DFT results

clean (111) surface of copper, reaction HfCp(NMe2)3 → C11H22HfN3* + H* (by C-H scission; HfCp(NMe2)3 = (cyclopentadienyl)tris(dimethylamido)hafnium) at a full inhibitor layer of butyltrihydroxysilane (bound by Si(nBu)(OH)3 → SiC4H11O3* + ½ H2; 5.4 per nm²), less one molecule per cell,, A = 1.48 nm², P = 10 Pa; transition-state theory on rev-vdW-DF2//r2SCAN+rVV10 (remark: not checked against measurements; a surface atom is drawn up, over an unknown barrier; from a constrained structure, not a true saddle; the final products' energy is unknown; the inhibitors move aside, over an unknown barrier; the reference layer relaxed to a lower form; with estimated vibrations); log10 of the net turnover frequency in s⁻¹ at 150 °C, neglecting competing reactions -39.8; log10 of the net turnover frequency in s⁻¹ at 250 °C, neglecting competing reactions -32.7; log10 of the net turnover frequency in s⁻¹ at 350 °C, neglecting competing reactions -27.8
a-Al2O3 slab with 7.2 surface OH per nm², reaction O-H* + Si3H8 → O-SiH(SiH3)2* + H2, A = 1.11 nm², P = 10 Pa; transition-state theory on optB88-vdW//r2SCAN+rVV10 (remark: r2SCAN+rVV10 missed its lab check on sticking probabilities; a higher saddle may lie on the way; an unconfirmed saddle; an upper limit; from a constrained structure, not a true saddle; includes a surface proton's move; one patch of a glass that a learned potential made; other bonds change too; the slab has a lower form); log10 of the net turnover frequency in s⁻¹ at 150 °C, neglecting competing reactions -4.7; log10 of the net turnover frequency in s⁻¹ at 250 °C, neglecting competing reactions -4.1; log10 of the net turnover frequency in s⁻¹ at 350 °C, neglecting competing reactions -3.7; log10 of the net turnover frequency in s⁻¹ at 450 °C, neglecting competing reactions -3.4
amorphous SiO2 with 4.1 OH per nm², reaction Ru(tmm)(CO)3 → Ru(tmm)(CO)2* + CO (Ru(tmm)(CO)3 = tricarbonyl(trimethylenemethane)ruthenium) at a full inhibitor layer of (dimethylamino)dimethyl(3,3,3-trifluoropropyl)silane (bound by SiMe2(C2H4CF3)(NMe2) + H* → SiC5H10F3* + C2H7N; 2.1 per nm²), less one molecule per cell,, 1.45 nm² cell, gas at 10 Pa; transition-state theory on optB88-vdW//r2SCAN+rVV10 (remark: not checked against measurements; one patch of a glass that a learned potential made; the slab has a lower form; with estimated vibrations); log10 of the net turnover frequency in s⁻¹ at 150 °C, neglecting competing reactions -12.2; log10 of the net turnover frequency in s⁻¹ at 250 °C, neglecting competing reactions -10.2; log10 of the net turnover frequency in s⁻¹ at 350 °C, neglecting competing reactions -8.8
a-HfO2 slab with 6.7 surface OH per nm², reaction O-H* + HfCl4 → O-HfCl3* + HCl at a full inhibitor layer of trichloro(propyl)silane (bound by Si(nPr)Cl3 + H* → SiC3H7Cl2* + HCl; 2.5 per nm²), less one molecule per cell,, A = 1.19 nm², P = 10 Pa; transition-state theory on ωB97M-V//r2SCAN+rVV10 (remark: not checked against measurements; one patch of a glass that a learned potential made; with estimated vibrations); log10 of the net turnover frequency in s⁻¹ at 150 °C, neglecting competing reactions 0.5; log10 of the net turnover frequency in s⁻¹ at 250 °C, neglecting competing reactions 2.9; log10 of the net turnover frequency in s⁻¹ at 350 °C, neglecting competing reactions 3.9
clean (111) surface of rhodium, reaction MoCl5 → MoCl4* + Cl* at a full inhibitor layer of butanethiol (bound by BuSH → C4H9S* + ½ H2; 7.0 per nm²), less one molecule per cell,, A = 0.99 nm², P = 10 Pa; transition-state theory on optB88-vdW//r2SCAN+rVV10 (remark: not checked against measurements; an inhibitor lifts off the surface, over an unknown barrier; each molecule is taken to wait as the bound ion; from a constrained structure, not a true saddle; includes a rearrangement of the surface; its electronic state is in doubt; r2SCAN+rVV10's magnetism here may be an artefact; the adsorbed precursor is ionized, so this holds only at about one per cell; the inhibitors move aside, over an unknown barrier; the reference layer relaxed to a lower form; the top may be a constrained point on the way into the layer; with estimated vibrations); log10 of the net turnover frequency in s⁻¹ at 250 °C, neglecting competing reactions -25.7; log10 of the net turnover frequency in s⁻¹ at 400 °C, neglecting competing reactions -20.0; log10 of the net turnover frequency in s⁻¹ at 550 °C, neglecting competing reactions -16.5
Ge(100) (2×1) reconstructed surface with every dimer atom capped by one H, reaction Si2H6 → SiH2(SiH3)* + H*, A = 1.28 nm², P = 10 Pa; transition-state theory on r2SCAN+rVV10 (remark: this method missed its lab check on sticking probabilities; with estimated vibrations); log10 of the net turnover frequency in s⁻¹ at 150 °C, neglecting competing reactions -17.6; log10 of the net turnover frequency in s⁻¹ at 250 °C, neglecting competing reactions -13.9; log10 of the net turnover frequency in s⁻¹ at 350 °C, neglecting competing reactions -11.4; log10 of the net turnover frequency in s⁻¹ at 450 °C, neglecting competing reactions -9.8
clean (0001) surface of ruthenium, reaction HfCl4 → HfCl3* + Cl* at a full inhibitor layer of trimethoxy(propyl)silane (bound by Si(nPr)(OMe)3 → SiC6H15O3* + ½ H2; 1.9 per nm²), A = 1.57 nm², P = 10 Pa; transition-state theory on optB88-vdW//r2SCAN+rVV10 (remark: not checked against measurements; from a constrained structure, not a true saddle; the inhibitors move aside, over an unknown barrier; the top may be a constrained point on the way into the layer; with estimated vibrations); log10 of the net turnover frequency in s⁻¹ at 250 °C, neglecting competing reactions -0.1; log10 of the net turnover frequency in s⁻¹ at 350 °C, neglecting competing reactions -0.5
amorphous MoO3 slab with a surface OH density of 4.1 per nm², modeling the native oxide on molybdenum, reaction O-H* + Ru(EtCp)2 → O-Ru(EtCp)* + EtCpH (Ru(EtCp)2 = bis(ethylcyclopentadienyl)ruthenium) at a full inhibitor layer of bis(dimethylamino)dimethylsilane (bound by SiMe2(NMe2)2 + H* → SiC4H12N* + C2H7N; 2.0 per nm²), A = 1.46 nm², P = 10 Pa; transition-state theory on r2SCAN+rVV10 (remark: not checked against measurements; a higher saddle may lie on the way; a spectator ligand has slipped on or left its metal; a structure isn't fully relaxed; no saddle was found; one patch of a glass that a learned potential made; the products lie above the transition state; with estimated vibrations); log10 of the net turnover frequency in s⁻¹ at 150 °C, neglecting competing reactions -21.7; log10 of the net turnover frequency in s⁻¹ at 250 °C, neglecting competing reactions -17.7; log10 of the net turnover frequency in s⁻¹ at 350 °C, neglecting competing reactions -14.9
clean (110)-oriented NiAl surface, reaction [C6H6N]* + MoO2Cl2 → Cl* + [C6H6N]MoO2Cl at a full inhibitor layer of aniline (bound by aniline → C6H6N* + ½ H2; 4.3 per nm²), A = 0.92 nm², P = 10 Pa; transition-state theory on rev-vdW-DF2//r2SCAN+rVV10 (remark: not checked against measurements; from a constrained structure, not a true saddle; the top may be a constrained point on the way into the layer; with estimated vibrations); log10 of the net turnover frequency in s⁻¹ at 250 °C, neglecting competing reactions -13.1; log10 of the net turnover frequency in s⁻¹ at 400 °C, neglecting competing reactions -10.4; log10 of the net turnover frequency in s⁻¹ at 550 °C, neglecting competing reactions -8.7
clean (110) surface of tungsten, reaction MoO2Cl2 → MoOCl2* + O* at a full inhibitor layer of butanethiol (bound by BuSH → C4H9S* + ½ H2; 6.1 per nm²), A = 1.48 nm², P = 10 Pa; transition-state theory on optB88-vdW//r2SCAN+rVV10 (remark: not checked against measurements; from a constrained structure, not a true saddle; the adsorbed precursor is ionized, so this holds only at about one per cell; the inhibitors move aside, over an unknown barrier; the top may be a constrained point on the way into the layer; with estimated vibrations); log10 of the net turnover frequency in s⁻¹ at 250 °C, neglecting competing reactions -22.2; log10 of the net turnover frequency in s⁻¹ at 400 °C, neglecting competing reactions -17.3; log10 of the net turnover frequency in s⁻¹ at 550 °C, neglecting competing reactions -14.2
clean (110) surface of molybdenum, reaction MoO2Cl2 → MoO2Cl* + Cl* at a full inhibitor layer of (dimethylamino)dimethyl(3,3,3-trifluoropropyl)silane (bound by SiMe2(C2H4CF3)(NMe2) → SiC7H15NF3* + ½ H2; 2.0 per nm²), less one molecule per cell,, A = 1.54 nm², P = 10 Pa; transition-state theory on optB88-vdW//r2SCAN+rVV10 (remark: not checked against measurements; the product can fall back, so it assumes a further step that takes 1 s; with estimated vibrations); log10 of the net turnover frequency in s⁻¹ at 250 °C, neglecting competing reactions -1.8; log10 of the net turnover frequency in s⁻¹ at 400 °C, neglecting competing reactions -1.4; log10 of the net turnover frequency in s⁻¹ at 550 °C, neglecting competing reactions -1.2
clean (100)-oriented TiN surface, reaction [C4H9S]* + WOCl4 → Cl* + [C4H9S]WOCl3* at a full inhibitor layer of butanethiol (bound by BuSH → C4H9S* + ½ H2; 5.6 per nm²), less one molecule per cell,, A = 1.78 nm², P = 10 Pa; transition-state theory on optB88-vdW//r2SCAN+rVV10 (remark: not checked against measurements; from a constrained structure, not a true saddle; other bonds change too; the adsorbed precursor is ionized, so this holds only at about one per cell; the product can fall back, so it assumes a further step that takes 1 s; the reference layer relaxed to a lower form; the top may be a constrained point on the way into the layer; with estimated vibrations); log10 of the net turnover frequency in s⁻¹ at 250 °C, neglecting competing reactions -0.6; log10 of the net turnover frequency in s⁻¹ at 400 °C, neglecting competing reactions -3.6; log10 of the net turnover frequency in s⁻¹ at 550 °C, neglecting competing reactions -5.5
amorphous Si3N4 with 4.3×10¹⁴ cm⁻² NH2 and 4.3×10¹⁴ cm⁻² NH, reaction Ru(acac)2(CO)2 → Ru(acac)2(CO)* + CO (Ru(acac)2(CO)2 = bis(acetylacetonato)dicarbonylruthenium), A = 2.33 nm², P = 10 Pa; transition-state theory on r2SCAN+rVV10 (remark: this method missed its lab check on sticking probabilities; its edge-sharing tetrahedra may be unusually reactive; one patch of a glass that a learned potential made; the saddle may be that of another motion; the slab has a lower form; with estimated vibrations); log10 of the net turnover frequency in s⁻¹ at 150 °C, neglecting competing reactions -17.3; log10 of the net turnover frequency in s⁻¹ at 250 °C, neglecting competing reactions -14.9; log10 of the net turnover frequency in s⁻¹ at 350 °C, neglecting competing reactions -13.3; log10 of the net turnover frequency in s⁻¹ at 450 °C, neglecting competing reactions -12.0
clean (0001) surface of cobalt, reaction C4H9S* + H2 → BuSH + H* at a full inhibitor layer of butanethiol (bound by BuSH → C4H9S* + ½ H2; 6.1 per nm²), A = 1.47 nm², P = 10 Pa; transition-state theory on r2SCAN+rVV10 (remark: this method missed its lab check on layers' densities and losses; a higher saddle may lie on the way; a lower path may exist; the saddle may be that of another motion); log10 of the net turnover frequency in s⁻¹ at 150 °C, neglecting competing reactions -10.8; log10 of the net turnover frequency in s⁻¹ at 250 °C, neglecting competing reactions -7.8; log10 of the net turnover frequency in s⁻¹ at 350 °C, neglecting competing reactions -6.0; log10 of the net turnover frequency in s⁻¹ at 450 °C, neglecting competing reactions -4.7
Si(100) (2×1) reconstructed surface with every dimer atom capped by one H, reaction Si-H* + MoOCl4 → Si-(MoOCl4·H)*, A = 1.18 nm², P = 10 Pa; transition-state theory on r2SCAN+rVV10 (remark: this method missed its lab check on sticking probabilities; a higher saddle may lie on the way; an electron probably moves on adsorption; the product can fall back, so it assumes a further step that takes 1 s; with estimated vibrations); log10 of the net turnover frequency in s⁻¹ at 150 °C, neglecting competing reactions -7.6; log10 of the net turnover frequency in s⁻¹ at 250 °C, neglecting competing reactions -8.6; log10 of the net turnover frequency in s⁻¹ at 350 °C, neglecting competing reactions -9.2; log10 of the net turnover frequency in s⁻¹ at 450 °C, neglecting competing reactions -9.6
hydroxylated (-111) surface of monoclinic ZrO2, with 4.5 bridging OH groups per nm², reaction Zr(NMe2)4 → Zr(NMe2)3* + NMe2* (Zr(NMe2)4 = tetrakis(dimethylamido)zirconium) at a full inhibitor layer of butanethiol (bound by BuSH + OH* → C4H9S* + H2O; 3.0 per nm²), less one molecule per cell,, A = 1.33 nm², P = 10 Pa; transition-state theory on HSE06-D3(BJ)//r2SCAN+rVV10 (remark: not checked against measurements; a lower path may exist; from a constrained structure, not a true saddle; in the adsorbed product the ligand only bridges to the surface; the product can fall back, so it assumes a further step that takes 1 s; the rate leaves out the wait in a deeper state, so may be far too fast; the top may be a constrained point on the way into the layer; the top of the way in, as none of the reaction's own was located; with estimated vibrations); log10 of the net turnover frequency in s⁻¹ at 150 °C, neglecting competing reactions 2.8; log10 of the net turnover frequency in s⁻¹ at 250 °C, neglecting competing reactions -1.7; log10 of the net turnover frequency in s⁻¹ at 350 °C, neglecting competing reactions -4.8